crystal & symmetry & system & theory & remark & electron effective mass m* [m₀] \\
\hline
In$_2$GaAlN$_4$ & P3m1 & - & DFT-PBEsol & - & 0.09 \\
BaAlSiH & P3m1 & (0001)-plane biaxial strain: +0.5% & rSCAN & - & 0.29 \\
Sr$_2$HfTiO$_6$ & P4/mmm & - & DFT (LDA) & - & 0.58 \\
Cd$_3$MgS$_2$Se$_2$ & P3m1 & - & RPBE & - & 0.14 \\
CsLuTi$_2$O$_6$ & Amm2 & P = 1.5 GPa & mBJ & - & 2.07 \\
orthorhombic ordered Sn0.5Ge0.5TiO4 & Pmmm & - & DFT-PBE & - & 0.48 \\
Ga$_5$P$_2$As$_2$Sb & R3m & - & DFT-r2SCAN & doubtful: the gap is so narrow that the bands may be inverted & 0.12 \\
Zr$_3$Ge$_3$N$_8$ & Imm2 & +2% [001] uniaxial strain, lateral dimensions fixed & DFT-PBEsol & - & 0.26 \\